* Al3Ti (space group I4/mmm), D022 structure: r²SCAN (remark: not checked against measurements) bulk ballistic G/A along [001] (T = 300 K) 0.500 ×10¹⁵ S/m²
* Ag (space group Fm-3m): PBEsol on rescaled r2SCAN geometries (remark: not checked against measurements) bulk ballistic G/A along [100] (T = 300 K) 0.870 ×10¹⁵ S/m²